- Ru solute atom in the [001]-tilt Σ5 (310) symmetric grain boundary of bcc Mo, replacing molybdenum 1.2 Å from the grain-boundary plane, one solute atom for every 0.78 nm²: r2SCAN meta-GGA (remark: this method missed its lab check) ΔE_seg (bulk Mo substitutional reference, negative = exothermic segregation) -0.68 eV